First-principles data

Compound; Symmetry; Case; Functional; Remark; Result
CoCuIn; I4mm; -; BEEF-vdW; -; lowest optical phonon at the zone centre (negative if imaginary) 143.8 cm⁻¹
K2ScTlF6; R3; -; DFT-r2SCAN; doubtful: it includes the strain energy of another functional's geometry; energy of formation -3.33 eV/atom
tetragonal BiGaHf₂Ni₂; P-4m2, #115; at the lattice parameters of Hf₂Pt₂GaBi; PET-OMat-S+D3(BJ) (machine-learned potential); -; "elastic constant C44 50.86 GPa; Poisson's ratio (Hill average) 0.184; longitudinal speed of sound in a polycrystal 3.699 km/s; transverse speed of sound in a polycrystal 2.302 km/s; elastic Debye temperature 274.9 K"
hexagonal Cl₂FLa; P6₃/mmc, #194; biaxially strained by -1.6% in the (0001) plane; vdW-DF-C09; -; "energy relative to the unstrained cell 6.741 meV/atom; mean in-plane stress, positive in tension -3.023 GPa"